Calculations on Pt₃S₄ (No. 166) with optB86b-vdW yield a V/N of 17.8 Å³/atom.
With r2SCAN+rVV10, we obtain for Ca₄InO₅ (No. 87) a V/N of 13.9 Å³/atom.
With r2SCANh, we obtain for Tb2Sn2O7 (Fd-3m) an enthalpy of formation of -2.87 eV/atom.
Calculations on BeCdSn₂P₄ (No. 82) with r2SCAN+rVV10 yield a modulus of rigidity (G) of 41 GPa and a Young modulus of 104 GPa.
Calculations on calcium tetraboride (CaB₄) (No. 62) with r²SCAN yield a bulk modulus of 153 GPa.
With r²SCAN, we obtain for CuCd₂GaS₄ (No. 8) a largest eigenvalue of κ_lat (r2SCAN, phonon BTE, T = 300 K) of 3.05 W m-1 K-1.
With Boltzmann equation in r2SCAN+U, with V's mass set to 24.3, we obtain for Mg₄VO₅ (No. 87) (temperature: 300, grain: 20, mass of: V, mass: 24.3) (remark: without scattering by spins) a directionally averaged κ_L at 300 K from the r2SCAN+U phonon BTE with one element's mass altered of 38.74 W m-1 K-1, a largest eigenvalue of the κ_l tensor at 300 K (Peierls–Boltzmann equation, r2SCAN+U, mass of one species rescaled) of 39.17 W m-1 K-1, a κ_lat along the lowest-conductivity axis (T = 300 K, BTE, r²SCAN+U, mass of one atomic species changed) of 37.87 W m-1 K-1, a ratio of κ_ph in the most conductive direction to that in the least conductive at 300 K with one element assigned a different mass (BTE, r2SCAN with Hubbard U) of 1.03, an average κ_L without isotope scattering at 300 K (r2SCAN+U BTE, one element's mass changed) of 41.86 W m-1 K-1 and a κ_lat(300 K) along the a axis from the BTE with r2SCAN+U force constants and mass substitution on one element of 39.17 W m-1 K-1.
Calculations on Gd2ZrO5 (C2/c) with r²SCAN yield a calculated energy gap of 3.59 eV.